{"compound": "Al₅P₂AsSb₂", "space_group": "No. 160", "method": "DFT-PBEsol", "lowest Γ-point phonon frequency excluding acoustic modes (imaginary reported as negative) [cm-1]": 39.88}
{"compound": "CuZr₂Hf", "space_group": "No. 123", "system": "under biaxial strain of -0.8% in the (001) plane", "method": "PET-OMat-S (machine-learned potential)", "remark": "without LO-TO splitting", "highest Γ-point phonon frequency [cm-1]": 177}
{"compound": "RhWTa₂", "space_group": "No. 225", "method": "PET-OMat-S (machine-learned potential)", "heat of formation [eV per atom]": -0.23}
{"compound": "Al₄Si₄As₃P", "space_group": "No. 8", "method": "SOGGA", "remark": "doubtful", "electron band mass [mₑ]": 0.32}
{"compound": "ScSbTi₄O₁₁", "space_group": "No. 8", "method": "DFT-PBEsol", "remark": "without LO-TO splitting", "highest Γ-point phonon frequency [cm-1]": 916}
{"compound": "SnHgSe2", "space_group": "P63mc", "method": "rVV10", "remark": "without LO-TO splitting", "highest Γ-point phonon frequency [cm-1]": 193}
{"compound": "SnYMg₂N", "space_group": "No. 123", "method": "DFT-PBEsol", "calculated electronic band gap [eV]": 0.00}
{"compound": "CaMg₃", "space_group": "No. 225", "method": "MS-B86bl", "remark": "doubtful: the k-mesh, or the interpolation on it, may be too coarse", "electronic DOS in a window of about ±0.2 eV centered on the Fermi energy [states/eV per atom]": 0.566, "⟨v_F⟩ [10⁵ m/s]": 6.723}
{"compound": "CrAuSe₂", "space_group": "No. 160", "method": "DFT-HSE06", "hole conductivity effective mass (directional harmonic mean) [mₑ]": 0.316, "highest spin magnetic moment among all atomic sites [μB]": 3.152}
{"compound": "Al₂GaInN₄", "space_group": "No. 82", "system": "under biaxial strain of -1.5% in the (001) plane", "method": "CHGNet 0.3.0 (machine-learned potential)", "remark": "without LO-TO splitting", "highest Γ-point phonon frequency [cm-1]": 618}
{"compound": "Al3N2Sb", "space_group": "I-4m2", "method": "DFT-r2SCAN", "calculated electronic band gap [eV]": 0.00}
{"compound": "W4Mo3", "space_group": "R-3m", "method": "MACE-MPA-0 (machine-learned potential)", "arithmetic mean of the Voigt and Reuss shear moduli [GPa]": 139.0, "VRH Young's modulus [GPa]": 367.5, "elastic constant C11 [GPa]": 520.4, "elastic constant C12 [GPa]": 244.1, "elastic constant C13 [GPa]": 263.7, "elastic constant C33 [GPa]": 510.6}